Simulation summary

MgO, vacant Mg site paired with a B-for-Mg substitution, charge 0, spin 1/2, about Cs symmetry, nucleus: Mg with 6 O at 2.03 to 2.14 Å, 2.14 Å from the atom with the most spin, mean of 2 alike, the higher in isotropic coupling's size of 2 such; r2SCAN on HSE06 geometries (remark: HSE06, which gave the structure, may spread the hole too far; the isotropic part lacks core polarization); ²⁵Mg Fermi contact term a_iso 2.13 MHz; ²⁵Mg axial hyperfine parameter b (A∥ = a + 2b) -0.13 MHz
theta-Al2O3 (C2/m, #12), vacant O site paired with a Mg-for-Al substitution, charge 0, spin 1/2, on the O site with 3 Al at a mean 1.83 Å and the Al site with 6 O at a mean 1.93 Å, about C1 symmetry, nucleus: Mg with 5 O at 1.95 to 2.10 Å, part of the defect, 3.33 Å from the atom with the most spin; r2SCAN on HSE06 geometries (remark: this charge is never the stable one; the isotropic part lacks core polarization); ²⁵Mg Fermi contact term a_iso -6.51 MHz; ²⁵Mg axial hyperfine parameter b (A∥ = a + 2b) -1.13 MHz
AlN, vacant N site paired with a Mg-for-Al substitution, charge +1, spin 1/2, about Cs symmetry, nucleus: Mg with 3 N at 1.99 to 2.01 Å, part of the defect, 3.33 Å from the atom with the most spin; DD-PBE0 on HSE06 geometries (remark: the isotropic part lacks core polarization); ²⁵Mg Fermi contact term a_iso -7.56 MHz; ²⁵Mg axial hyperfine parameter b (A∥ = a + 2b) -1.87 MHz
4H-SiC (P63mc, #186), Mg-for-Si substitution paired with a Ga-for-Si substitution, 4H polytype, charge 0, spin 3/2, on the hexagonal site of Si and the quasi-cubic site of Si, about Cs symmetry, nucleus: Mg with 4 C at 2.08 to 2.17 Å, part of the defect, 2.08 Å from the atom with the most spin; PBEsol on HSE06 geometries (remark: the isotropic part lacks core polarization); ²⁵Mg Fermi contact term a_iso 2.25 MHz; ²⁵Mg axial hyperfine parameter b (A∥ = a + 2b) 0.40 MHz
rutile TiO2 (P42/mnm, #136), vacant O site paired with a Mg-for-Ti substitution, charge +1, spin 1/2, about C1 symmetry, nucleus: Mg with 5 O at 1.95 to 2.02 Å, part of the defect, 2.0 Å from the atom with the most spin; PBEsol on HSE06 geometries (remark: this charge is never the stable one; the isotropic part lacks core polarization); ²⁵Mg Fermi contact term a_iso 2.73 MHz; ²⁵Mg axial hyperfine parameter b (A∥ = a + 2b) -0.20 MHz